First-principles data

amorphous InGaZnO_x (In/Ga/Zn molar ratio 1/4/1), O atom (bonded to 1 In, 1 Ga and 1 Zn; 3.52 Å from the defect) at an O vacancy holding one H (charge -1; as H on metal; the missing O was bonded to 3 Ga; nearest metals Ga at 1.8 Å, Ga at 2.2 Å, Ga at 2.4 Å, Ga at 2.8 Å and Zn at 3.2 Å); HSE06 on r2SCAN geometries (remark: such values missed their lab check; a learned potential made the glass; it may ionize in a larger cell; metals trap two of the electrons, and in HSE06 such forms are almost never as stable as charge +1); nuclear quadrupole coupling constant C_Q of ¹⁷O 5.30 MHz
amorphous In-Zn oxide (In:Zn = 1:1), In atom (bonded to 6 O; 3.26 Å from the defect) at interstitial H (charge -1; as H on metal; nearest metals Zn at 1.7 Å, In at 1.8 Å, In at 3.1 Å, Zn at 3.1 Å and In at 3.3 Å); r2SCAN (remark: such values missed their lab check, which had only other elements; a learned potential made the glass; usually not the lowest form at this charge; includes a lasting rearrangement of the glass); ¹¹⁵In nuclear quadrupole coupling constant (C_Q) -182 MHz; electric field gradient asymmetry parameter 0.81
an O vacancy near the interface of monoclinic HfO2(001) on amorphous SiO2, 2.6 Å into the monoclinic HfO2 from interface 2, at a site bonded to 4 Hf; HSE06 (remark: one site in one model; this method missed its lab check); vertical level above the valence band of monoclinic HfO$_2$, charge +1 to 0 5.14 eV; relaxation energy after the vertical transition from charge +1 to 0 1.11 eV; vertical level above the valence band of monoclinic HfO$_2$, charge 0 to +1 2.88 eV; relaxation energy after the vertical transition from charge 0 to +1 1.15 eV; offset ΔQ of the potential energy minima in the configuration coordinate diagram, +1/0 4.2 amu^½ Å
single Ti adatom on suspended single-layer 1H-MoS$_2$ containing one S vacancy in its upper face, at 6% biaxial tension, adsorption site on approach from below; r2SCAN+rVV10; Bader charge on the Ti atom 1.30 e; m$_{Hirshfeld}$(Ti) 0.07 μB; spin moment of the whole cell (N↑ − N↓) 2 μB; d$_{min}$(Ti–S) 2.48 angstrom; d$_{min}$(Ti–Mo) 2.57 angstrom
Ge(100)-(2×1), with one OH and one H on each dimer, and every OH on the same side of the row, N atom (in C9H24HfN3; bonded to 2 C and Hf; one of 3 alike) of the adsorbed product of the step O-H* + Hf(NEtMe)4 → O-Hf(NEtMe)3* + HNEtMe, coverage 0.78 per nm²; r2SCAN ΔSCF on r2SCAN+rVV10 geometries (remark: not checked against measurements; the product may have lower forms); N 1s CLS (reference: N bound to 2 C and 1 Hf in gas-phase TEMAHf) -0.48 eV; N 1s BE shift due to initial-state effects, relative to N coordinated by 2 C and Hf in gas-phase TEMAH 0.57 eV; final-state component of ΔBE(N 1s) vs. N bound to 2 C and Hf in Hf(NEtMe)4(g) -1.05 eV
gaseous ZnMe2(CO); PBE0-D3(BJ); dipole moment 0.56 D; E(HOMO) -7.07 eV; computed frontier orbital energy gap 5.98 eV; zero-point vibrational energy 199.7 kJ mol⁻¹; S⦵(298 K) 411 J/(mol K); harmonic vibrational frequency of the most intense IR band 714 cm-1
amorphous Ta2O5 with 4.7 OH per nm², reaction [C5H7O2]* + Ru(tmm)(CO)3 → [C5H7O2]Ru(tmm)(CO)2* + CO (Ru(tmm)(CO)3 = tricarbonyl(trimethylenemethane)ruthenium) at a full inhibitor layer of acetylacetone (enol) (bound by Hacac + OH* → C5H7O2* + H2O; 3.1 per nm²), 1.27 nm² cell, gas at 10 Pa; transition-state theory on r2SCAN+rVV10 (remark: not checked against measurements; an unconfirmed saddle; one patch of a glass that a learned potential made; the slab has a lower form; with estimated vibrations); log10(A / s⁻¹) for the reaction from the adsorbed state at 250 °C 12.9; log10(k/s⁻¹) from the adsorbed state at 250 °C -8.2
bcc Nb(110) / bcc W(110) junction, stacking listed from the bottom, up to 2.1% strain, close-packed rows aligned; PBEsol + spin-orbit coupling + Landauer transport (remark: the same calculation in r2SCAN missed its lab check; an idealized interface); resistance-area product 1.39 fΩ m²; mean electron reflection probability for incidence from the lower Nb 76.9 %; ⟨R⟩ for electrons impinging from the top W lead 39.7 %; ballistic Landauer conductance per unit area 0.4204 ×10¹⁵ S/m²
α-quartz silica in P3$_2$21, #154, $\mathrm{As_{Si}}$, net spin moment: 0 μB for charge +1, 1 μB for charge 0; r2SCAN (remark: one charge is never the lowest (negative U); other motions may carry the capture; such barriers missed their lab check, and real ones can be far lower); Marcus barrier for conduction-band electron capture by the +1 charge state 0.05 eV
SiGe (space group F-43m) doped with 2.2×10²⁰ cm⁻³ Sb occupying 0.926% of the Ge sublattice, ordered alloy phase, periodic dopants in the neutral charge state, undoped r2SCAN lattice vectors, spin-orbit effects omitted; LAK on r2SCAN geometries (remark: not checked against measurements); Fermi energy referenced to the CBM (RBA, dopant-free host, same electron density) 0.103 eV; Fermi-level DOS of the undoped crystal in the rigid-band approximation (RBA) at the same electron density n 3.3e+21 per eV per cm³
the gas-phase dissociative ionization e⁻ + ZnHPh → ZnH + Ph⁺ + 2 e⁻; PBE0-D3(BJ)//ωB97X-D3(BJ) (remark: not checked against measurements); thermodynamic threshold (T = 0 K) 11.61 eV
the reaction SiClN(C(CH3)(NCH(CH3)2))(CH(CH3)2)* → SiN(C(CH3)(NCH(CH3)2))(CH(CH3)2)* + Cl* on Si-terminated CoSi2(111); rev-vdW-DF2 (remark: not checked against measurements); ΔE$_{rxn}$ (species adsorbed separately) -0.17 eV
transition state of the gas-phase ligand exchange Si(CH3)3(N(CH3)2) + AlCl3 → SiCl(CH3)3 + Al(N(CH3)2)Cl2, on the singlet potential energy surface; ωB97X-D3(BJ); imaginary frequency ν‡ (absolute value) 144 cm-1; net Hirshfeld charge on the first reactant moiety 0.08 e
W(110) (clean surface), reaction Si(OH)(OtBu)3 → C12H27O4Si* + H* (by C-H scission; Si(OH)(OtBu)3 = tris(tert-butoxy)(hydroxy)silane), slab cell with a surface area of 1.13 nm²; r2SCAN+rVV10 (remark: crowded by its periodic images); transition-state Bader charge of the reacting W atom 0.24 e; transition-state Bader charge of the reacting C atom -0.24 e; transition-state Bader charge of the reacting H atom -0.14 e
reaction cyclo[CH2CHCHCHCHCH]* → C6H6* + H* on Si-terminated Mo3Si(110); harmonic transition-state theory on r2SCAN+rVV10//rev-vdW-DF2 (remark: the same calculation in rev-vdW-DF2 missed its lab check on barriers); log10 k$_{fwd}$ (s⁻¹) at 200 °C 2.0; log10 k$_{fwd}$ (s⁻¹) at 300 °C 4.3; log10 k$_{fwd}$ (s⁻¹) at 400 °C 5.9; log10(k$_{rev}$/s⁻¹) at 300 °C, per site at unit coverages 5.0
Al–ligand bond scission on Al-terminated Al3Ta(110) (Al(N(CH3)2)Cl2* → AlCl2* + N(CH3)2*); r2SCAN+rVV10//rev-vdW-DF2 (remark: the same calculation in rev-vdW-DF2 missed its lab check); forward barrier E$_a$,fwd, referenced to the adsorbed reactant 1.24 eV; transition-state level on the energy profile, with the gas-phase reactant as zero -1.67 eV
dissociative attachment (e + MoF → Mo + F⁻, gas phase); r2SCAN-D4//ωB97X-D3(BJ) (remark: not checked against measurements); thermodynamic threshold (T = 0 K) 1.54 eV
the reaction CCN* → C2* + N* on Al-terminated RuAl(100); harmonic transition-state theory on rev-vdW-DF2 (remark: this method missed its lab check on barriers; a much lower path may exist); log10 k$_{fwd}$ (s⁻¹) at 200 °C -11.7; log10 k$_{fwd}$ (s⁻¹) at 300 °C -7.4; log10 k$_{fwd}$ (s⁻¹) at 400 °C -4.4; log10(k$_{rev}$/s⁻¹) at 300 °C, per site at unit coverages -4.6
the gas-phase silylation Ir(C2H4)2Cp + SiH4 → Ir(C2H4)2(SiH3) + CpH; transition-state theory with Eckart tunneling on PW6B95-D3(BJ)//ωB97X-D3(BJ) (remark: not checked against measurements); log10 rate constant (cm3 molecule-1 s-1, 100 °C, high-P limit) -30.7; log10 rate constant (cm3 molecule-1 s-1, 200 °C, high-P limit) -27.0; log10 rate constant (cm3 molecule-1 s-1, 300 °C, high-P limit) -24.5; log10 rate constant (cm3 molecule-1 s-1, 400 °C, high-P limit) -22.7
aqueous oxidation of the Si-H bond of Si-H at a corner of a ten-atom cage cut from silicon and capped with H, as on a (111) face (a cluster model of silicon) by peracetic acid, 3 additional explicit water molecules, 1 M etchant, single-step oxidation; ωB97M-V/C-PCM//B3LYP-D4 (remark: this method missed its lab check; B3LYP-D4 and ωB97M-V disagree, so the saddle may be misplaced; probably too high, as this functional overestimates saddles with a long O-O bond); ΔG‡(25 °C, largest rise from reactants or any earlier minimum) 146.4 kJ mol⁻¹; log10 of the Eyring rate constant per bond (s⁻¹) at 25 °C and 1 M etchant -12.9
fifth transition state in the aqueous cleavage of the Si-Sn bond of SiF3-SnH3 (a cluster model of SiGeSn) by OH⁻, 3 further explicit waters, etchant at 1 mol/L, associative path; at this point: H transfer; B3LYP-D4/C-PCM; Si-Sn bond distance (bond to the leaving group) 4.501 angstrom; imaginary frequency (absolute value) 1312 cm-1
Hf$_{0.5}$Zr$_{0.5}$O$_2$ in the monoclinic P21/c phase with cation-site fractions of 3.12% Gd and 3.12% Sc and a compensating O-site vacancy fraction of 1.56%, zero stress, one Hf$_{15}$Zr$_{15}$GdScO$_{63}$ special quasirandom structure (SQS); r2SCAN (remark: not checked against measurements); energy relative to the polar o-phase (Pca2_1) -48.6 meV per formula unit
aqueous-phase [TiF$_5$(H$_2$O)]−, singlet state, octahedral geometry; ωB97M-V/SMD//B3LYP-D4 with no outer waters; HOMO energy level (E$_{HOMO}$) -12.261 eV; energy of the lowest unoccupied molecular orbital (which may be diffuse) 0.364 eV; implicit-solvent free energy of solvation -274.8 kJ mol⁻¹; electric dipole moment with respect to the center of mass 6.73 D
zirconium nitride in Fm$\bar{3}$m, #225, $\mathrm{Va_{Zr}}$[0]; optB86b-vdW on r2SCAN geometries (remark: not checked against measurements); E$_f$ (bulk Zr reference) 3.21 eV
CCN* dissociation to C2* + N* on the IrAl(110) surface exposing both Al and Ir; rev-vdW-DF2; length of the breaking C-N bond in the transition state 1.87 angstrom; magnitude of the imaginary vibrational wavenumber at the saddle point, slab kept rigid 514 cm-1; net charge on the adsorbate at the saddle point (Bader partitioning) -2.22 e; zero-point energy correction to the forward activation energy -0.06 eV
Pca2₁ ZrO$_2$ with 3.12% Ca on cation sites, compensated by vacancies on 1.56% of O sites, film orientation (111), biaxial strain +2%, one Zr$_{31}$CaO$_{63}$ SQS, switching path: uniform, via Pbcm, oxygen through the cation planes; HSE06 on r2SCAN+rVV10 geometries; computed VBM–CBM gap (at the transition state) 4.92 eV
organosilicate glass (SiCOH) with CH3/Si = 2/3 (Si$_{27}$C$_{18}$O$_{45}$H$_{54}$ model), reaction Si-O + HBr → Si-Br + H-O of one molecule with one Si-O bond, at the bond giving the lowest saddle point located; r2SCAN on r2SCAN+rVV10 geometries (remark: barely checked against measurements; the glass is a bond-switching model; probably about 0.2 eV too low, to judge by coupled cluster on molecules); activation energy relative to the molecule's lowest-energy state next to the bond 0.86 eV
neutral As atom interacting with a neutral Cd atom in vacuum, lowest-energy electronic solution found, head-on encounter, energy as E$_{CM}$; scalar-relativistic PBE0 (remark: not checked against measurements); classical turning point at 1000 eV 0.644 angstrom; classical turning point at 3000 eV 0.4621 angstrom
Cl-atom loss on electron ionization of gaseous ZrCl$_4$(NH$_3$) (products: ZrCl$_3$(NH$_3$)⁺ + Cl + 2 e⁻); B2GP-PLYP-D3(BJ)//ωB97X-D3(BJ) (remark: not checked against measurements); thermodynamic threshold (T = 0 K) 10.99 eV
rutile GeO2 in P42/mnm, vacancy of Ge next to interstitial H, in its lowest form at each charge; DD-r2SCAN (remark: not checked against measurements); lowest principal value of the defect elastic dipole, q = -3, Fermi energy at the valence-band maximum (expansion positive) 4.0 eV; second-largest principal value of the elastic dipole tensor P$_{ij}$ at q = -3 with the Fermi level at the valence band edge (positive sign for expansion) 13.2 eV; largest eigenvalue of the defect force-dipole tensor at charge -3, with the Fermi level at the valence band edge (positive when the defect expands the lattice) 14.7 eV
Cl at a (10$\bar{1}$2)[1$\bar{2}$10] STGB in hcp Ru, Ru-site substitution, solute areal density 1.46 nm⁻²; LAK + Landauer transport (remark: the same calculation in r2SCAN missed its lab check on pure metals' clean boundaries; may not be converged); Δγ$_{GB}$ (specific resistance change from the clean GB) 0.053 fΩ m²; resistance-area product 0.603 fΩ m²; mean electron reflectivity 51.3 %; ballistic Landauer conductance per unit area 0.8512 ×10¹⁵ S/m²
appearance of F⁺ from gaseous ZrHF under electron impact (co-products: ZrH + 2 e⁻); CCSD(T)//ωB97X-D3(BJ) (remark: not checked against measurements; a ground state's spin is unsure); thermodynamic threshold (T = 0 K) 24.20 eV